{"compound": "Y2O2Se", "space_group": "P-3m1", "system": "+3.6% biaxial strain in the (0001) plane, other dimensions held", "method": "HSE06", "calculated energy band gap [eV]": 3.3}
{"compound": "K2Be2PAs", "space_group": "P-6m2", "method": "SOGGA11-X", "calculated energy band gap [eV]": 3.2}